1. transition state in the aqueous cleavage of the Mo-N bond of MoO2(OH)-NHMoO2OH (a cluster model of the oxidised surface of a nitride of Mo) by acid hydrolysis with H3O⁺, 3 further explicit waters, etchant at 1 mol/L, hydrolysis; at this point: Mo-N breaks: ωB97M-V/SMD//B3LYP-D4 Wiberg bond order between the central Mo and the leaving N 0.08, q_IAO(central Mo) 1.95 e, intrinsic atomic orbital (IAO) charge of the departing nitrogen -0.91 e
2. the reaction SiH3CH3* → SiH2CH3* + H* on Si-terminated NiSi2(111) precovered with 15.6 Ni per nm², 1.15 nm² cell: optB88-vdW//rev-vdW-DF2 (remark: the same calculation in rev-vdW-DF2 missed its lab check on clean surfaces' barriers) forward barrier E_a,fwd, referenced to the adsorbed reactant 0.10 eV, activation energy of the reverse reaction from the separately adsorbed products 0.07 eV, transition-state energy referenced to the vapour-phase reactant -1.29 eV
3. α-cristobalite SiO2(101) with 4.9 single silanols per nm², band of the bend of OH bonded to Si (mixed with the Si-O stretch of OH bonded to Si; the higher in wavenumber of 2 such; one mode per cell) at the reacting site before the step O-HfCl3* + NH3 → O-HfCl2(NH2)* + HCl (earlier: HfCl4 binds at O-H and loses Cl as HCl), 1.6 nm² cell: r²SCAN+rVV10 (remark: not checked against measurements) I_IR per cell (E ⊥ surface) 59 km/mol
4. (Sc, H)-codoped Pbcn HfO₂ with 3.12% of the cations replaced by Sc and 1.56% of the anions by H, relaxed lattice parameters and positions (zero stress), one Hf₃₁ScO₆₃H SQS, no configurational averaging: PBEsol (remark: not checked against measurements) energy referenced to the polar Pca21 structure 70.1 meV per formula unit